When an Ag-on-Al substitution in AlN (aluminium nitride) (overall spin moment 3 μB when the defect charge is +1, 2 μB when it is 0) is calculated with HSE (remark: such energies were too low in their lab check), the E$_{em}$^vert (e⁻ capture, initial q = +1) is 4.08 eV, the vertical excitation energy from the defect level to the CBM, initial charge state 0 is 5.06 eV, the E$_{em}$ for hole capture at q = 0 (vertical, if radiative) is 0.54 eV and the vertical excitation energy from the VBM to the defect level, initial charge state +1 is 1.51 eV.
When CF$_{2}$C(O)O* → CFC(O)O* + F* on Ir(100) is calculated with r2SCAN+rVV10//rev-vdW-DF2 (remark: not checked against measurements), the energy change of the surface reaction, each species adsorbed on its own is -0.64 eV.
We ran r2SCAN+rVV10 on a bilayer of H-WSTe (S-W-Te from the bottom) sliding from AbA BcB to AbA CaC stacking (sites lettered from the bottom, anions in capitals) and found that its a (fixed at the monolayer value) is 3.350 angstrom.
We ran r2SCAN+rVV10//rev-vdW-DF2 on the surface step MoBr$_{4}$* + SiH$_{3}$* → MoBr$_{3}$* + SiH$_{3}$Br* at Si-terminated MoSi$_{2}$(10$\bar{1}$1) in its hexagonal phase (remark: the same calculation in rev-vdW-DF2 missed its lab check; the surface itself rearranges; the path's real top is probably higher; only an estimate, as no saddle converged; further bonds break past the saddle) and found that its barrier height from the separately adsorbed reactants is 0.84 eV.